Computed values

Formula & Space group & Case & Method & Remark & Magnetic moment [μB per atom] & experiment \\
\hline
α′-FeCo & - & - & HSE06 hybrid DFT & - & 2.47 & saturation moment per atom 2.35 μB (CuZn type, 0 K, ordered state) \\
NiFe₃Mn₄ & Fmmm, #69 & - & DFT (PBEsol) & - & 1.47 & - \\
MoRb₂OCl₅ & I4mm, #107 & +2% biaxial (110) strain at constant perpendicular cell length & HSE06 hybrid DFT & - & 0.11 & - \\
Pd₅Co₃ & P4/mmm, #123 & - & r2SCAN meta-GGA & - & 0.97 & - \\
Ru₄MoGe₃ & I4/mmm, #139 & - & SCAN & - & 0.21 & - \\
Ni₂Co₃Y & P6/mmm, #191 & all spins aligned parallel & LDA+SOC & - & 0.74 & - \\
Ni₄Fe₃W & I4/mmm, #139 & at 4 GPa & r2SCAN meta-GGA & - & 1.13 & - \\
CrPtPdNi & P2/m & - & DFT (PBEsol) & - & 0.00 & - \\
Cu₇Fe & Fm-3m, #225 & - & HISS & not the ground state & 0.42 & - \\
W₂MnMgO₈ & P2, #3 & up-up-down spin configuration & PBEsol+U & - & 0.14 & - \\
In₃Co₂Ag₄Au₃ & P3m1, #156 & - & r2SCAN meta-GGA & - & 0.31 & - \\
NiAuPd3Ag & P-6m2 & - & optPBE-vdW & - & 0.17 & - \\
CrIn2Se2S2 & Imma & spins ferromagnetic & DFT-LDA & - & 0.49 & - \\
AlPt₁₂Fe₃ & P4/mmm, #123 & - & DFT (PBEsol) & - & 0.29 & - \\
Tl₂GaFe₃ & P4/mmm, #123 & - & HSE06 hybrid DFT & doubtful & 1.37 & - \\
Zn₁₁Mn₃ & Immm, #71 & - & r2SCAN meta-GGA & - & 0.76 & - \\
CuFeSr₂P₂ & P-6m2, #187 & - & WC & not the ground state & 0.43 & - \\
PuAg₂Cl₆ & C2/m, #12 & - & PBEsol+U+D4 & - & 0.44 & - \\
RhSmP & I4₁md, #109 & - & DFT (PBEsol) & - & 1.83 & - \\
H6VO3F3 & R3m & at 1.5 GPa & HSE06 hybrid DFT & - & 0.15 & - \\
Sc2Fe3Ir & R-3m & spins parallel & LDA+SOC & - & 0.66 & - \\
NpCuSbO & P4/nmm & - & PBEsol+SOC & - & 0.72 & - \\
Ir₄VSc₃ & R-3m, #166 & - & DFT (PBEsol) & - & 0.20 & - \\
TaTiRuO₆ & P4₂nm, #102 & - & WC & - & 0.11 & - \\